Computed values

tetragonal Mg6Sn2Sr [No. 123], neutral point defect Va_Mg (site 3 of 3), 36-atom cell by BEEF-vdW => density of states within about 0.4 eV of the Fermi energy 0.358 states/eV per atom
SrMgPdAg [R3m], Pt substituting for Pd, 1 in 8 by HSE06 hybrid DFT => density of states within about 0.4 eV of the Fermi energy 0.330 states/eV per atom
tetragonal Ag3La4Pd [No. 123] by DFT (PBEsol) (remark: without LO-TO splitting) => highest Γ-point phonon frequency 106 cm⁻¹
tetragonal Br5ClCs2Ta [No. 107], point defect S_Cl, 1 in 4 by r2SCAN+D3(BJ)-ATM => substitution energy E_sub 0.19 eV
tetragonal HfO4Zr [No. 88] by WC => E_mix (ref. HfO2 and ZrO2, both P42/nmc) 0.111 meV per atom
tetragonal Pb2SSe [No. 123], neutral point defect Se_S, 32-atom cell, from the pure elements by PET-OMat-S (machine-learned potential) => formation energy -0.08 eV
Fr2I6Pt, (111)-oriented film, about 13 Å thick (on the ordered crystal's own axes), with Rb for the outermost Fr by HSE12 => theoretical electronic band gap 1.82 eV
orthorhombic Ru2Ta3W (001) [No. 74], 20.1 Å film by HISS => density of states within about 0.2 eV of the Fermi energy 0.328 states/eV per atom
Sn2NiF6 [P-3] by DFT (PBEsol) => directional harmonic mean hole mass ⟨1/mh*⟩⁻¹ 4.575 m0, Hill shear modulus 16.64 GPa, E_Hill 40.42 GPa, stiffness matrix element C11 80.12 GPa, stiffness matrix element C12 29.37 GPa, stiffness matrix element C13 6.18 GPa
orthorhombic Cu2SiTe3 [No. 43] by MGGAC => theoretical largest Eg near the Fermi energy 0.657 eV, theoretical electronic gap between occupied and empty levels 0.657 eV
cubic C2N4Si [No. 224] by B1WC => theoretical largest Eg near the Fermi energy 5.542 eV, theoretical electronic gap between occupied and empty levels 5.542 eV
Ca2MgPt2, (100) film, about 9 Å thick, with Ba for the outermost Ca by HSE06 hybrid DFT => theoretical electronic band gap 0.00 eV
hexagonal CGa2Mo2 [No. 194], point defect Si_Mo, 1 in 16 by WC => density of states within about 0.4 eV of the Fermi energy 0.449 states/eV per atom
monoclinic AuBr3K (100) [No. 12], 16.2 Å film by HISS (remark: doubtful: it includes the strain energy of another functional's geometry) => γ_surf 0.13 J/m2
monoclinic AsBaPSb [No. 8] by SCAN (remark: doubtful: it includes the strain energy of another functional's geometry) => ΔHf -0.66 eV per atom
monoclinic Fe5Pb [No. 10] by MACE-MPA-0 (machine-learned potential) => mean atomic volume 13.7 Å³ per atom
triclinic Ag3Br6Rb [No. 1], neutral point defect Va_Ag (site 1 of 3), 30-atom cell, from the pure elements by SOGGA11 (remark: doubtful: it includes the strain energy of another functional's geometry) => formation energy 0.89 eV
triclinic Ge3Mo8Si3Ti2 [No. 1], neutral point defect Va_Si (site 2 of 2), 32-atom cell by r2SCAN+SOC => density of states within about 0.4 eV of the Fermi energy 0.531 states/eV per atom
tetragonal Co4Fe3Ni4Pd4Pt5 [No. 107] by optPBE-vdW => density of states within about 0.4 eV of the Fermi energy 1.248 states/eV per atom, spin polarization near EF -30.64 %, maximum local spin moment 2.825 μB
monoclinic Cd6SSeTe4 [No. 8] by HSE06@PBE => theoretical electronic band gap 1.23 eV
tetragonal Co5MnZn2 (100) [No. 139], 8.0 Å film by DFT (PBEsol) => workfunction 4.91 eV
B2 AgLa by optB88-vdW => density of states within about 0.4 eV of the Fermi energy 1.172 states/eV per atom
monoclinic In3N8Sc4Y [No. 12], point defect C_N (next to 2 In, 2 Sc and 2 Y), 1 in 16 by r2SCAN+D3(BJ) => theoretical largest Eg near the Fermi energy 0.715 eV, theoretical electronic gap between occupied and empty levels 0.000 eV
hexagonal P4Ru6Y [No. 187] by optB88-vdW (remark: doubtful: the average over energy may be far from the value at the Fermi level itself, and can even change the other way) => density of states within about 0.4 eV of the Fermi energy 0.476 states/eV per atom